DFT results

CuAlI4, sheet, +1% biaxial strain in its plane by MACE-MPA-0 (machine-learned potential) => ΔE vs. the undeformed cell 1.143 meV/atom, average in-plane stress σ2D (+ tensile, − compressive) 0.374 N/m